{"compound": "Sr2MnTaO6", "space_group": "P2_1/c, No. 14", "method": "HSE06", "calculated VBM–CBM gap [eV]": 2.47}
{"compound": "Sr2PdPt4Si3", "space_group": "P-4m2", "method": "r2SCAN", "calculated VBM–CBM gap [eV]": 0.00}
{"compound": "Sr2EuMoO6", "space_group": "C2/m, No. 12", "method": "r2SCAN", "calculated VBM–CBM gap [eV]": 0.00}
{"compound": "Ba2H2BrCl", "space_group": "P4mm, No. 99", "method": "HSE06", "calculated VBM–CBM gap [eV]": 4.36}
{"compound": "Sr2MgGa2As4", "space_group": "C2/m, No. 12", "method": "HSE06", "calculated VBM–CBM gap [eV]": 0.26}
{"compound": "Ba2LaF7", "space_group": "P2_1/c, No. 14", "method": "r2SCAN", "calculated VBM–CBM gap [eV]": 6.95}
{"compound": "NaPbO(AsO4)", "space_group": "C2/c, No. 15", "method": "HSE06", "calculated VBM–CBM gap [eV]": 2.81}
{"compound": "petedunnite (CaZnSi2O6)", "method": "HSE06", "calculated VBM–CBM gap [eV]": 6.18}